DFT results

Ag2AlLi (#123) (P4/mmm chemical order, 67% hetero-pairs) was studied in TPSS (remark: doubtful), where its density of states within about 0.4 eV of the Fermi level equals 0.238 states/eV per atom.

N6TiZr5 (#47) (under biaxial strain of -3% in the (001) plane, other dimensions fixed) was studied in PBEsol, where its density of states within about 0.4 eV of the Fermi level equals 0.319 states/eV per atom, its energy relative to the unstrained cell equals 45.61 meV/atom and its mean in-plane stress, positive in tension equals -22.67 GPa.

Within r²SCAN, Fe2Ni9Pt (#123) is found to have a density of states within about 0.4 eV of the Fermi level of 0.864 states/eV per atom, a spin polarisation near the Fermi level of -60.42 % and a largest spin moment on one atom of 3.164 μB.

N6W5 (#193) was studied in rev-vdW-DF2, where its density of states within about 0.4 eV of the Fermi level equals 0.150 states/eV per atom.